LaY4Al5 in P4/mmm, neutral vacancy on the yttrium sublattice (site 1 of 2), cell size N_atoms = 40; DFT (r2SCAN); mean outward shift of the defect site's first shell of neighbours -0.505 Å; largest shift of a host atom 0.566 Å
MgZr4N5 in I4/m, neutral vacancy on the nitrogen sublattice (next to 2 Mg and 4 Zr), cell size N_atoms = 30; DFT (r2SCAN); mean outward shift of the defect site's first shell of neighbours 0.069 Å; largest shift of a host atom 0.086 Å
Mg2Ga5 in I4/mmm, neutral vacancy on the gallium sublattice (9-fold site), cell size N_atoms = 28; DFT (PBEsol); mean outward shift of the defect site's first shell of neighbours -0.243 Å; largest shift of a host atom 0.729 Å
Ga6NP5 in C222, neutral vacancy on the phosphorus sublattice (site 2 of 3), cell size N_atoms = 24; DFT (r2SCAN); mean outward shift of the defect site's first shell of neighbours -0.194 Å; largest shift of a host atom 0.503 Å
Ta3Mo in I4/mmm, neutral vacancy on the tantalum sublattice (site 3 of 3), cell size N_atoms = 32; DFT (r2SCAN) (remark: doubtful: the result may have an error that comes from the set-up or the analysis); mean outward shift of the defect site's first shell of neighbours -0.029 Å
Mo4AlGeC2 in P-6m2, neutral vacancy on the molybdenum sublattice (site 1 of 2), cell size N_atoms = 32; DFT (r2SCAN); mean outward shift of the defect site's first shell of neighbours -0.072 Å; largest shift of a host atom 0.082 Å
MgPb3S4 in R-3m, neutral magnesium-on-sulfur antisite defect (next to 3 Mg and 3 Pb), cell size N_atoms = 32; DFT (r2SCAN); mean outward shift of the defect site's first shell of neighbours 0.101 Å; largest shift of a host atom 0.473 Å
CaMg5Se6 in C2/m, neutral calcium-on-magnesium antisite defect (site 2 of 3), cell size N_atoms = 36; DFT (r2SCAN); mean outward shift of the defect site's first shell of neighbours 0.098 Å; largest shift of a host atom 0.106 Å
ordered Hf0.5Ti1.5P in I4mm, neutral vacancy on the phosphorus sublattice (next to 4 Hf and 5 Ti), cell size N_atoms = 30; DFT (r2SCAN); mean outward shift of the defect site's first shell of neighbours 0.028 Å; largest shift of a host atom 0.044 Å
InAl5P6 in C222, neutral In-on-P antisite (next to 4 Al), 24-atom cell; DFT (r2SCAN); mean outward shift of the defect site's first shell of neighbours 0.221 Å; largest shift of a host atom 0.236 Å
YZr11 in P6/mmm, neutral Zr vacancy (next to 2 Y and 10 Zr), 36-atom cell; DFT (r2SCAN); mean outward shift of the defect site's first shell of neighbours -0.001 Å; largest shift of a host atom 0.086 Å
W3Si5C8 in Pm, neutral vacancy on the carbon sublattice (site 6 of 8), cell size N_atoms = 64; DFT (r2SCAN); mean outward shift of the defect site's first shell of neighbours 0.353 Å; largest shift of a host atom 0.868 Å
HgZnSTe in P3m1, neutral vacancy on the zinc sublattice (site 1 of 3), cell size N_atoms = 36; DFT (r2SCAN); mean outward shift of the defect site's first shell of neighbours 0.180 Å; largest shift of a host atom 0.353 Å
Ni8Si in I4/mmm, neutral silicon-on-nickel antisite defect (next to 10 Ni and 2 Si), cell size N_atoms = 27; DFT (r2SCAN); mean outward shift of the defect site's first shell of neighbours -0.014 Å; largest shift of a host atom 0.167 Å
MgAg5Zn2 in I4/mcm, neutral zinc-on-magnesium antisite defect, cell size N_atoms = 32; DFT (r2SCAN); mean outward shift of the defect site's first shell of neighbours -0.053 Å; largest shift of a host atom 0.071 Å
TaMo2 in I4/mmm, neutral vacancy on the tantalum sublattice, cell size N_atoms = 27; DFT (r2SCAN); mean outward shift of the defect site's first shell of neighbours -0.015 Å; largest shift of a host atom 0.020 Å
NbPt12Zn3 in P4/mmm, neutral platinum-on-zinc antisite defect (site 2 of 2), cell size N_atoms = 32; DFT (r2SCAN); mean outward shift of the defect site's first shell of neighbours 0.021 Å; largest shift of a host atom 0.040 Å
MgVPd14 in P4/mmm, neutral Pd vacancy (site 5 of 5), 32-atom cell; DFT (PBEsol); mean outward shift of the defect site's first shell of neighbours -0.044 Å; largest shift of a host atom 0.119 Å
V5Cr in Cmmm, neutral vanadium-on-chromium antisite defect, cell size N_atoms = 24; DFT (r2SCAN); mean outward shift of the defect site's first shell of neighbours 0.037 Å; largest shift of a host atom 0.038 Å
Ru3CoAl4 in P4/mmm, neutral vacancy on the ruthenium sublattice (8-fold site), cell size N_atoms = 32; DFT (r2SCAN); mean outward shift of the defect site's first shell of neighbours -0.009 Å; largest shift of a host atom 0.026 Å
Sc3Ga2Al3N8 in P3m1, neutral Al vacancy (site 3 of 3), 64-atom cell; hybrid DFT (HSE06); mean outward shift of the defect site's first shell of neighbours 0.249 Å; largest shift of a host atom 0.272 Å
Sc3Zr5N8 in R-3m, neutral vacancy on the scandium sublattice, cell size N_atoms = 32; DFT (r2SCAN); mean outward shift of the defect site's first shell of neighbours 0.120 Å; largest shift of a host atom 0.131 Å
Sr3Pd4Sb4 in Immm, neutral Sr vacancy (12-fold site), 33-atom cell; DFT (r2SCAN); mean outward shift of the defect site's first shell of neighbours -0.002 Å; largest shift of a host atom 0.048 Å
SrCaMgPSb in Cc, neutral strontium-on-magnesium antisite defect, cell size N_atoms = 30; DFT (r2SCAN); mean outward shift of the defect site's first shell of neighbours 0.191 Å; largest shift of a host atom 0.270 Å
Ba2ScP2 in C2/c, neutral vacancy on the barium sublattice, cell size N_atoms = 30; DFT (r2SCAN); mean outward shift of the defect site's first shell of neighbours 0.045 Å; largest shift of a host atom 0.444 Å
SrAg3Ga9 in P-1, neutral vacancy on the gallium sublattice (10-fold site), cell size N_atoms = 26; DFT (PBEsol); mean outward shift of the defect site's first shell of neighbours -0.164 Å; largest shift of a host atom 0.244 Å
Cd3HgZn2Te6 in Pm, neutral Zn vacancy (site 2 of 2), 24-atom cell; DFT (r2SCAN); mean outward shift of the defect site's first shell of neighbours -0.100 Å; largest shift of a host atom 0.200 Å
CaMg2S3 in Immm, neutral vacancy on the calcium sublattice, cell size N_atoms = 30; DFT (r2SCAN); mean outward shift of the defect site's first shell of neighbours 0.012 Å; largest shift of a host atom 0.116 Å
MgZn2-type YbCd2, neutral ytterbium-on-cadmium antisite defect (6-fold site), cell size N_atoms = 36; DFT (r2SCAN); mean outward shift of the defect site's first shell of neighbours 0.083 Å; largest shift of a host atom 0.086 Å
Zr2TiMo3N6 in P312, neutral vacancy on the zirconium sublattice (site 1 of 2), cell size N_atoms = 36; DFT (r2SCAN); mean outward shift of the defect site's first shell of neighbours 0.047 Å; largest shift of a host atom 0.230 Å
ordered Mg0.5Zn0.5O in P6_3mc, neutral vacancy on the oxygen sublattice (next to 1 Mg and 3 Zn), cell size N_atoms = 32; DFT (r2SCAN); mean outward shift of the defect site's first shell of neighbours -0.106 Å; largest shift of a host atom 0.155 Å
Nb4InTe4Se4 in F-43m, neutral vacancy on the niobium sublattice, cell size N_atoms = 52; DFT (r2SCAN); mean outward shift of the defect site's first shell of neighbours 0.065 Å; largest shift of a host atom 0.157 Å